Calculations on the reaction MoH2Cp2* + H* → MoHCp2* + H2* on Mo(321) precovered with 10.8 H per nm² (surface cell area 1.67 nm²) with RPBE//rev-vdW-DF2 (remark: an adsorbate's ring lies on the surface, and has nearly left its metal; the barrier may be too high, as the path starts above the reactants' lowest state) yield an E$_{a}$ relative to separately adsorbed reactants of 2.22 eV.
Calculations on the reaction Pt(CH3)2(CO)2* + H* → Pt(CH3)(CO)2* + CH4* on Pt(111) with r2SCAN+rVV10//rev-vdW-DF2 (remark: the same calculation in rev-vdW-DF2 missed its lab check) yield an E$_{a}$ relative to separately adsorbed reactants of 0.89 eV.
With RPBE//rev-vdW-DF2, we obtain for the reaction CuI* + Al* → AlI* + Cu* on Al-terminated θ-CuAl2(001) precovered with 15.7 Al per nm² (surface cell area 1.46 nm²) (remark: the surface itself rearranges; it may split as it lands; the barrier may be too low, as DFT didn't follow the whole path; DFT didn't follow the whole path) an E$_{a}$ relative to separately adsorbed reactants of 0.51 eV.
Calculations on the reaction H2O* + O* → 2 OH* on Al/Co-terminated CoAl(110) precovered with 6.6 AlCl per nm² (surface cell area 0.91 nm²) with rev-vdW-DF2 (remark: this method missed its lab check on clean surfaces' barriers; an adsorbed state may be short-lived) yield an E$_{a}$ relative to separately adsorbed reactants of 0.19 eV.
With optB88-vdW//rev-vdW-DF2, we obtain for the surface reaction CHCCHCHCHCCH* + O* ⟶ CHCCHCHCHCC* + OH* on the Rh(100) slab (remark: the same calculation in rev-vdW-DF2 missed its lab check) an E$_{a}$ relative to separately adsorbed reactants of 1.37 eV.
Calculations on the reaction CH3OH* + O* → CH3O* + OH* on Ru(10-15) precovered with 8.9 O per nm² (1.35 nm² cell) with rev-vdW-DF2 (remark: this method missed its lab check on clean surfaces' barriers; the layer rearranges into a higher form than its reference, and a lower one may exist; the search may have missed a lower arrangement of the layer; a lower minimum lies just before the saddle; the top lies below the separated reactants or products) yield an E$_{a}$ relative to separately adsorbed reactants of -0.09 eV.
Calculations on the surface reaction Co(CO)$_{4}$* + O* ⟶ Co(CO)$_{3}$* + CO$_{2}$* on the Co(0001) slab with rev-vdW-DF2 (remark: this method missed its lab check; a ligand is bound by another atom than usual; a lower path, on which other bonds change too, may exist; only an estimate, as no saddle converged) yield an E$_{a}$ relative to separately adsorbed reactants of 2.11 eV.
With rev-vdW-DF2, we obtain for the conversion of adsorbed RuF5 and adsorbed AlCl3 into adsorbed AlCl3F and adsorbed RuF4 on Al/Ru-terminated RuAl(110) (remark: this method missed its lab check; the path may rise further; only an estimate, as no saddle converged; further bonds break past the saddle) an E$_{a}$ relative to separately adsorbed reactants of 0.10 eV.
With r2SCAN+rVV10//rev-vdW-DF2, we obtain for the reaction Hf(MeCp)2N* + H* → Hf(MeCp)N* + MeCpH* on Hf/N-terminated HfN(100) (MeCpH: 1-methylcyclopentadiene) (remark: the same calculation in rev-vdW-DF2 missed its lab check; an adsorbate's ring lies on the surface, and has nearly left its metal; the saddle is only one stage's, and another may be higher; the barrier may be far too high, as the path may not begin at the reactant's lowest pose; DFT didn't follow the whole path) an E$_{a}$ relative to separately adsorbed reactants of 2.02 eV.
With RPBE//rev-vdW-DF2, we obtain for the reaction NH3* + I* → NH2* + HI* on Co/Si-terminated CoSi2(110) an E$_{a}$ relative to separately adsorbed reactants of 1.48 eV.